Simulation summary

Formula  Case  Method  Remark  Quadrupole coupling C_Q of ⁷¹Ga [MHz]  Field-gradient asymmetry η
a-InGaZnO<sub>4</sub> at a low density of 5.53 g/cm³  Ga atom (bonded to 4 O; 3.17 Å from the defect) at interstitial H (charge -1; as H on metal; nearest metals In at 1.9 Å, In at 2.3 Å, Ga at 3.2 Å, In at 3.2 Å and In at 3.3 Å)  r2SCAN  such values missed their lab check; a learned potential made the glass; usually not the lowest form at this charge; the sign means little, as η is near 1  -20.5  0.96